Within DD-PBE0 on HSE06 geometries, the Ge(Si)-C(i) associate in c-silicon (charge -1, spin 1/2, about Cs symmetry, nucleus: C with 3 Si at 1.76 to 1.80 Å, part of the defect, 1.76 Å from the atom with the most spin) (remark: rough, as it's sensitive to the k-mesh) is found to have an A_iso(¹³C) of 4.63 MHz and a dipolar ¹³C hyperfine coupling constant T (A∥ = a_iso + 2T) of 1.66 MHz. The C(O)-N(O) associate in alpha-alumina (space group R-3c) (charge +1, spin 1, about C1 symmetry, nucleus: C with 1 N at 1.37 Å and 3 Al at 2.02 to 2.14 Å, part of the defect and with the most spin) was studied in r²SCAN on HSE06 geometries (remark: the ground state is unsure; in a test radical the isotropic part was over 25% off the all-electron value), where its A_iso(¹³C) equals 62.1 MHz and its dipolar ¹³C hyperfine coupling constant T (A∥ = a_iso + 2T) equals -28.6 MHz. Within PBEsol on HSE06 geometries, C on O's site next to C on O's site in monoclinic HfO2 (space group P21/c) (charge -1, spin 1/2, on the O site with 4 Hf at a mean 2.20 Å and the O site with 3 Hf at a mean 2.08 Å, about C1 symmetry, nucleus: C with 1 C at 1.47 Å and 3 Hf at 2.14 to 2.23 Å, part of the defect and with the most spin) is found to have an A_iso(¹³C) of 14.5 MHz, a dipolar ¹³C hyperfine coupling constant T (A∥ = a_iso + 2T) of 28.1 MHz and an atomic spin population (Voronoi partitioning) of 0.352 electrons. Within DFT-HSE06, Cr on Si's site in 4H-SiC (space group P63mc) (4H polytype, charge 0, spin 1, on the quasi-cubic site of Si, about C3v symmetry, nucleus: C with 3 Si at 1.88 Å and 1 Cr at 1.97 Å, 1.97 Å from the atom with the most spin) is found to have an A_iso(¹³C) of -23.3 MHz, a dipolar ¹³C hyperfine coupling constant T (A∥ = a_iso + 2T) of -1.10 MHz, an atomic spin population (Voronoi partitioning) of -0.057 electrons, a s-orbital spin population in the atom's PAW sphere of -0.008 electrons and a p-orbital spin population in the atom's PAW sphere of -0.045 electrons. A C(i) center in beta-silicon nitride (charge -1, spin 1/2, about Cs symmetry, nucleus: C with 1 N at 1.47 Å and 3 Si at 1.84 to 1.85 Å, part of the defect, 1.47 Å from the atom with the most spin) was studied in DFT-HSE06, where its A_iso(¹³C) equals -19.8 MHz, its dipolar ¹³C hyperfine coupling constant T (A∥ = a_iso + 2T) equals -2.60 MHz, its atomic spin population (Voronoi partitioning) equals 0.028 electrons, its s-orbital spin population in the atom's PAW sphere equals -0.003 electrons and its p-orbital spin population in the atom's PAW sphere equals -0.002 electrons. The C(O)-Sn(Si) associate in alpha-quartz silica (space group P3_221) (charge -1, spin 1/2, about C1 symmetry, nucleus: C with 1 Si at 1.78 Å and 1 Sn at 2.02 Å, part of the defect and with the most spin) was studied in PBEsol on HSE06 geometries, where its A_iso(¹³C) equals 48.5 MHz, its dipolar ¹³C hyperfine coupling constant T (A∥ = a_iso + 2T) equals 63.7 MHz and its atomic spin population (Voronoi partitioning) equals 0.804 electrons. C on B's site in BN (space group F-43m) (charge 0, spin 1/2, about C3v symmetry, nucleus: C with 3 N at 1.46 Å, part of the defect and with the most spin) was studied in r²SCAN on HSE06 geometries (remark: this charge is never the stable one; in a test radical the isotropic part was over 25% off the all-electron value), where its A_iso(¹³C) equals 235 MHz and its dipolar ¹³C hyperfine coupling constant T (A∥ = a_iso + 2T) equals 73.8 MHz. Within DFT-HSE06, the Vac(C)-Vac(C) associate in cubic carbon (C) (space group Fd-3m) (charge 0, spin 1, about C2 symmetry, nucleus: C with 4 C at 1.54 to 1.55 Å, 2.43 Å from the atom with the most spin, mean of 2 alike) (remark: the ground state is unsure; may be spin-contaminated) is found to have an A_iso(¹³C) of 14.8 MHz, a dipolar ¹³C hyperfine coupling constant T (A∥ = a_iso + 2T) of 2.16 MHz, an atomic spin population (Voronoi partitioning) of 0.033 electrons, a s-orbital spin population in the atom's PAW sphere of 0.005 electrons and a p-orbital spin population in the atom's PAW sphere of 0.021 electrons.